interstitial C near the interface of nitrided SiO2 on the polar faces of 4H-SiC, 5.9 Å into the 4H-SiC from interface 1, the Si face, (0001), of 4H-SiC against nitrided SiO2, bonded to 1 C + 2 Si at charge +2, bonded to 1 C + 3 Si at charge -2 / HSE06 (remark: one site in one model; its rebonding leaves an atom further out short of a bond; this method missed its lab check) / transition level above valence band of amorphous SiO2 (-1/-2): 5.06 eV / transition level below conduction band of amorphous SiO2 (-1/-2): 2.41 eV
Ga-site vacancy close to the SiO2/GaN(1-100) interface, at a depth of 0.6 Å in the GaN from interface 2, with 3 N + 1 O as nearest neighbors / HSE06 (remark: one site in one model; a metastable level; includes a wider rearrangement of the stack; the carrier is trapped on other atoms nearby; not converged with the cell's size; this method missed its lab check) / transition level above valence band of amorphous SiO2 (+2/+1): 1.90 eV / transition level below conduction band of amorphous SiO2 (+2/+1): 5.57 eV
interstitial O near the interface of orthorhombic Hf0.5Zr0.5O2(100) on amorphous SiO2, 1.0 Å into the amorphous SiO2 from interface 2, bonded to 1 O at charge +2, bonded to 1 Hf + 1 Si at charge -2 / HSE06 (remark: one site in one model; a metastable level; includes a wider rearrangement of the stack; the defect moves or rebonds away from this site; its depth differs with its charge; this method missed its lab check) / transition level above valence band of amorphous SiO2 (0/-1): 3.09 eV / transition level below conduction band of amorphous SiO2 (0/-1): 4.38 eV / transition level above valence band of orthorhombic Hf0.5Zr0.5O2 (-1/-2): 1.52 eV / transition level below conduction band of orthorhombic Hf0.5Zr0.5O2 (-1/-2): 4.04 eV / transition level above valence band of amorphous SiO2 (-1/-2): 2.00 eV / transition level below conduction band of amorphous SiO2 (-1/-2): 5.47 eV
single silicon vacancy near the boundary between SiO2 and (110) Si0.75Ge0.25 epitaxially strained to Si, at a depth of 8.7 Å in the Si0.75Ge0.25 from interface 1, with 3 Ge + 1 Si as nearest neighbors / HSE06 (remark: one site in one model; one charge is only metastable; not converged with the cell's size; this method missed its lab check) / transition level above valence band of amorphous SiO2 (+1/0): 3.63 eV / transition level below conduction band of amorphous SiO2 (+1/0): 3.84 eV
N at the O site near the SiO2-on-Al0.25Ga0.75N polar-face interfaces, 2.5 Å into amorphous SiO2 from interface 2 (N face, (000-1), of Al0.25Ga0.75N), site bonded to 2 Si / HSE06 (remark: one site in one model; this method missed its lab check) / transition level above valence band of amorphous SiO2 (0/-1): 3.22 eV / transition level below conduction band of amorphous SiO2 (0/-1): 4.25 eV